| Crystal | Case | Functional | Remark | Result |
|---|---|---|---|---|
| bare Cu(111) | reaction C7H5O2* → C7H5O* + O* at a full inhibitor layer of benzoic acid (bound by PhCOOH → C7H5O2* + ½ H2; 5.4 per nm²), 1.48 nm² cell | transition-state theory on r²SCAN+rVV10 | this method missed its lab check on layers' densities and losses; other bonds change too; with estimated vibrations | Arrhenius activation energy Ea,f of the forward step, T = 250 °C 2.30 eV; base-10 logarithm of the forward frequency factor in s⁻¹ at 250 °C 13.2; log10 k_fwd (k_fwd in s⁻¹) at 250 °C -9.0; log10 of the one-way (forward) rate per site in s⁻¹ at 250 °C, with no reverse reaction -9.0 |
| a-WO3 with 4.1 OH/nm² (W native oxide model) | reaction Mo(MeCp)(CO)2(NO) → Mo(CO)2(NO)* + MeCp* (Mo(MeCp)(CO)2(NO) = dicarbonyl(methylcyclopentadienyl)(nitrosyl)molybdenum), at a gas pressure of 10 Pa, in a 1.46 nm² simulation cell | transition-state theory on optB88-vdW//r²SCAN+rVV10 | r2SCAN+rVV10 missed its lab check on sticking probabilities; from a constrained structure, not a true saddle; one patch of a glass that a learned potential made; with estimated vibrations | log10 of the forward rate constant from the adsorbed state (s⁻¹) at 250 °C 0.1 |
| F-terminated amorphous SiO2 (4.1 F nm⁻²) | reaction RuCp2 → Ru(C5H5)* + C5H5* (opening one of the surface's Si-O bonds; RuCp2 = bis(cyclopentadienyl)ruthenium), at a gas pressure of 10 Pa, in a 1.45 nm² simulation cell | transition-state theory on HSE06-D3(BJ)//r²SCAN+rVV10 | r2SCAN+rVV10 missed its lab check on sticking probabilities; one patch of a glass that a learned potential made; the product can fall back, so it assumes a further step that takes 1 s; the slab has a lower form | common logarithm of the net per-site reaction rate in s⁻¹ at 150 °C, competition from other reactions ignored -44.4; common logarithm of the net per-site reaction rate in s⁻¹ at 250 °C, competition from other reactions ignored -38.2; common logarithm of the net per-site reaction rate in s⁻¹ at 350 °C, competition from other reactions ignored -34.0; common logarithm of the net per-site reaction rate in s⁻¹ at 450 °C, competition from other reactions ignored -30.9 |
| wurtzite CoO(0001) with 5.7 bridging OH per nm² (a model of cobalt's native oxide) | MoCl5 adsorbed on a full inhibitor layer of 3-hexyne (bound by hexyne + H* → C6H11*; 2.8 per nm²), less one molecule per cell,, 1.40 nm² cell, gas at 10 Pa | transition-state theory on r²SCAN+rVV10 | not checked against measurements; with estimated vibrations | log10 of the equilibrium site occupancy (fraction of sites) by the intact molecule at 400 °C, neglecting reactions 0.0 |
| bare (0001) face of cobalt | reaction Ru(chd)(CO)3 → Ru(chd)(CO)2* + CO* (Ru(chd)(CO)3 = tricarbonyl(1,3-cyclohexadiene)ruthenium), 0.84 nm² supercell | RPBE//r²SCAN+rVV10 | not checked against measurements; a structure isn't fully relaxed | adsorbed-product state energy with respect to the isolated reactants (with annealing of the surface) -0.78 eV |
| (0001)-oriented 4H-SiC whose topmost Si atoms each carry one OH | reaction O-H* + RuCp2 → O-Ru(C5H5)* + CpH (RuCp2 = bis(cyclopentadienyl)ruthenium), at a gas pressure of 10 Pa, in a 0.98 nm² simulation cell | transition-state theory on rev-vdW-DF2//r²SCAN+rVV10 | this method missed its lab check on sticking probabilities; a lower path may exist; on the hexagonally stacked one of this polytype's two terraces | common logarithm of the net per-site reaction rate in s⁻¹ at 150 °C, competition from other reactions ignored -29.9; common logarithm of the net per-site reaction rate in s⁻¹ at 250 °C, competition from other reactions ignored -24.2; common logarithm of the net per-site reaction rate in s⁻¹ at 350 °C, competition from other reactions ignored -20.3; common logarithm of the net per-site reaction rate in s⁻¹ at 450 °C, competition from other reactions ignored -17.4 |
| bare (0001) face of ruthenium | trihydrido(trimethylamine)aluminium adsorbed on a full inhibitor layer of butanethiol (bound by BuSH → C4H9S* + ½ H2; 5.7 per nm²), less one molecule per cell,, at a gas pressure of 10 Pa, in a 1.57 nm² simulation cell | transition-state theory on optB88-vdW//r²SCAN+rVV10 | not checked against measurements; with estimated vibrations | log10 of the equilibrium site occupancy (fraction of sites) by the intact molecule at 250 °C, neglecting reactions -7.0 |
| bare (110) face of tungsten | reaction [C6H6N]* + Hf(MeCp)2Me2 → Me* + [C6H6N]Hf(MeCp)2Me* (Hf(MeCp)2Me2 = dimethylbis(methylcyclopentadienyl)hafnium) at a full inhibitor layer of aniline (bound by aniline → C6H6N* + ½ H2; 2.7 per nm²), 1.48 nm² supercell | r²SCAN+rVV10 | - | Bader atomic charge of the W atom taking part in the reaction, at the transition state 0.12 e; Bader atomic charge of the N atom taking part in the reaction, at the transition state -1.22 e; Bader atomic charge of the Hf atom taking part in the reaction, at the transition state 2.12 e; Bader atomic charge of the C atom taking part in the reaction, at the transition state -0.42 e |